Computed values

RPBE-D3//r2SCAN+rVV10 run on EtCOOH adsorbed on dried amorphous SiO2, with strained, exposed Si and 1.4 free OH per nm², coverage 0.69 per nm², intact (remark: the same calculation in r2SCAN+rVV10 missed its lab check; one small patch, and a learned potential made the glass; the surface is metastable, as it has a lower form; at best metastable, as a reacted form is lower in r2SCAN+rVV10) finished: Ead (negative values indicate attraction to the surface) = -1.32 eV